First-principles data

We ran HSE06-D3(BJ)//r2SCAN+rVV10 on Si(100)(2×1) saturated with one NH<sub>2</sub>/H pair per dimer (all NH<sub>2</sub> on one side of the row) (1.18 nm² cell) and found that its slab CBM vs. vacuum is -2.86 eV.